Calculated properties

Formula  Space group  Case  Method  Result
MgTiSi2O7  C2, #5  -  SCAN+rVV10  median energy of the optical transitions 9.532 eV
CaWO4  I41/a  +6.75% shear strain between [110] and [001]  r2SCAN  median energy of the optical transitions 8.781 eV; energy relative to the unstrained cell 6.284 meV/atom; shear stress 2.235 GPa
orthorhombic barium metasilicate  -  (001) plane strained biaxially by +2.4%, remaining dimensions unchanged  r2SCAN  median energy of the optical transitions 11.74 eV; energy relative to the unstrained cell 7.980 meV/atom; mean in-plane stress, positive in tension 3.482 GPa
PbSnO2  Pmmn, #59  lattice parameters set to BaSnO2 values  HSE06+BSE  median energy of the optical transitions 4.227 eV
CdMg3Se4  Pmm2, #25  -  HSE06+BSE  median energy of the optical transitions 5.214 eV
BeCaO2  I-42d, #122  +1.5% biaxial strain parallel to (001)  LDA  median energy of the optical transitions 9.281 eV; energy relative to the unstrained cell 3.877 meV/atom; mean in-plane stress, positive in tension 4.323 GPa
CaZrPb2O6  F-43m  -  PBEsol  median energy of the optical transitions 5.875 eV
NaCd2InS4  Pmm2, #25  -  r2SCAN  median energy of the optical transitions 6.058 eV; energy relative to the I-42m order 51.39 meV/atom
InGa4AlN6  P3, #143  [0001] axis strained uniaxially by -0.5%  PBEsol  median energy of the optical transitions 7.122 eV; energy relative to the unstrained cell 0.307 meV/atom; uniaxial stress, positive in tension -1.534 GPa
InB3N2P2  Pmm2, #25  +1.5% biaxial strain parallel to (010)  mBJ  median energy of the optical transitions 2.672 eV
Li9NO3  Pm-3m, #221  -  HSE06+BSE  median energy of the optical transitions 6.766 eV
LiBa4Bi3O12  Im-3m, #229  lattice parameters set to LiBa4Ta3O12 values  r2SCAN  median energy of the optical transitions 8.162 eV
Cd3HgS4  Amm2, #38  -0.75% biaxial strain parallel to (010)  mBJ  median energy of the optical transitions 6.936 eV
chalcopyrite MgSiAs2  I-42d  -1.5% biaxial strain in the (100) plane  r2SCAN  median energy of the optical transitions 4.583 eV; energy relative to the unstrained cell 3.390 meV/atom; mean in-plane stress, positive in tension -1.558 GPa
zircon-type scandium vanadate  I41/amd, #141  -  r2SCAN  median energy of the optical transitions 6.850 eV
AgZn2GaO4  Ama2, #40  -  HSE06  median energy of the optical transitions 7.830 eV